Compound  Symmetry  Case  Method  Remark  Result
melt-quenched amorphous InGaZnO4 (quench rate 3 K/ps)  -  O atom (bonded to 1 In, 1 Ga and 2 Zn; 3.32 Å from the defect) at interstitial H (charge -1; as a hydroxyl; nearest metals Zn at 2.3 Å, Zn at 2.6 Å, Zn at 2.6 Å, In at 2.7 Å and Zn at 2.9 Å)  r2SCAN  such values missed their lab check; a learned potential made the glass; metals trap two of the electrons, and in HSE06 such forms are almost never as stable as charge +1; includes a lasting rearrangement of the glass  quadrupole coupling C_Q of ¹⁷O 2.50 MHz; field-gradient asymmetry η 0.86
thermal ALD of Ru on Ru(10-15) from alternating pulses of ruthenocene (RuCp2) and O2  -  doses: 10 Pa for 2 s then 100 Pa for 10 s, with 5 s purges  a mean-field microkinetic model on r2SCAN+rVV10//rev-vdW-DF2 (worse than guessing on published processes)  this model missed its lab check; every site acts as a step edge in the model; the precursor already loosens a ligand as it lands; the model has no sink for the precursor's carbon, so any that stays limits growth; saturation is unsure, as dense layers rebuild the surface; no growth of Ru, with solid RuO2 favoured; that may be false, as this functional puts deposition too far uphill  net Ru growth per cycle (100 °C) 0.00 atoms/nm²
tetragonal NbAs  I41md  suspended (001)-oriented film, 1.18 nm in thickness,, non-symmetric slab, 8 layers of atoms, niobium-terminated upper face decorated with ordered hydrogen adatoms (8.3 nm⁻²), at 300 K, current parallel to the more resistive <100> axis in the film plane  PBEsol + non-self-consistent spin-orbit coupling on rescaled r2SCAN geometries  not checked against measurements; functionals differ widely on its moments  ballistic conductance per width 4.87 G₀/nm; ballistic conductance per cross-sectional area 0.323 ×10¹⁵ S/m²; ratio to the bulk's ballistic conductance per area 6.96; ratio to the bulk's conductivity (at the same constant relaxation time) 4.13
otherwise bare Si(001)-(2×1) with one Ge atom immediately beneath the site  -  reaction Cl* + H* → HCl(g) (recombinative desorption) at the two atoms of one dimer (Si-Cl and Si-H), surface supercell of 2.36 nm²  HSE06-D3(BJ)//r2SCAN+rVV10  r2SCAN+rVV10 missed its lab check on barriers; a lower path may exist; no saddle was found  activation barrier 2.85 eV; overall barrier (largest rise from any state to a later one, desorption included) 2.85 eV